at 0 K, r2SCAN+rVV10 gives ordered Ba$_{1.5}$Ca$_{0.5}$PBr in Cm a maximum clamped Pockels coefficient r^S of 3.61 pm/V, a maximum clamped electro-optic figure of merit n³r of 44.3 pm/V and a maximum clamped n³r/ε (ε along the applied field) of 3.44 pm/V.

at 0 K, the Pockels tensor gives titanite (calcium titanosilicate) in C2/c a maximum clamped Pockels coefficient r^S of 0.00 pm/V, a maximum clamped n³r/ε (ε along the applied field) of 0.00 pm/V and a maximum clamped electro-optic figure of merit n³r of 0.0 pm/V.

at 0 K, the Pockels tensor predicts that AgAu$_{3}$O$_{6}$ in I4$_{1}$/a has a maximum clamped Pockels coefficient r^S of 0.00 pm/V, a constant-strain n³r normalised by the permittivity along the field for the most favourable direction of 0.00 pm/V and a maximum n³r (clamped) of 0.00 pm/V.

at 0 K, r2SCAN+rVV10 predicts that ZnInGaTe4 in I-4 has a maximum clamped Pockels coefficient r^S of 5.84 pm/V, a maximum n³r (clamped) of 151.2 pm/V and a constant-strain n³r normalised by the permittivity along the field for the most favourable direction of 13.20 pm/V.

at 0 K, the Pockels tensor predicts that Ba$_{2}$ZrSi$_{2}$O$_{8}$ in P-3 has a maximum clamped Pockels coefficient r^S of 0.00 pm/V, a maximum clamped n³r/ε (ε along the applied field) of 0.00 pm/V and a maximum clamped electro-optic figure of merit n³r of 0.0 pm/V.

at 0 K, r2SCAN predicts that sodium trioxovanadate(V) (NaVO$_{3}$) in Cc has a maximum clamped Pockels coefficient r^S of 42.33 pm/V, a maximum n³r (clamped) of 463.1 pm/V and a constant-strain n³r normalised by the permittivity along the field for the most favourable direction of 18.76 pm/V.

at 0 K, r2SCAN predicts that lithium calcium orthosilicate (Li$_{2}$CaSiO$_{4}$) in I-42m has a maximum clamped Pockels coefficient r^S of 0.69 pm/V, a maximum clamped electro-optic figure of merit n³r of 3.3 pm/V and a maximum clamped n³r/ε (ε along the applied field) of 0.28 pm/V.

at 0 K, r2SCAN gives ordered LiCd$_{0.5}$Zn$_{0.5}$P in R3m a maximum clamped Pockels coefficient r^S of 6.27 pm/V, a maximum n³r (clamped) of 168.7 pm/V and a constant-strain n³r normalised by the permittivity along the field for the most favourable direction of 10.63 pm/V.

at 0 K, PBEsol gives rubidium germanium trichloride (RbGeCl$_{3}$) in R3m a maximum clamped Pockels coefficient r^S of 73.81 pm/V, a maximum n³r (clamped) of 921.1 pm/V and a maximum clamped n³r/ε (ε along the applied field) of 24.94 pm/V.

at 0 K, r2SCAN gives LiO₇P₂Sb in P2₁, monoclinic a maximum clamped Pockels coefficient r^S of 10.63 pm/V, a maximum clamped electro-optic figure of merit n³r of 50.9 pm/V and a maximum clamped n³r/ε (ε along the applied field) of 5.76 pm/V.

at 0 K, r2SCAN gives K2Ta2WO9 in Cm a maximum clamped Pockels coefficient r^S of 85.57 pm/V, a maximum clamped electro-optic figure of merit n³r of 966.1 pm/V and a maximum clamped n³r/ε (ε along the applied field) of 12.88 pm/V.

at 0 K, r2SCAN+rVV10 gives Li$_{4}$MoO$_{5}$ in I4 a maximum clamped Pockels coefficient r^S of 3.87 pm/V, a maximum clamped electro-optic figure of merit n³r of 30.1 pm/V and a maximum clamped n³r/ε (ε along the applied field) of 2.32 pm/V.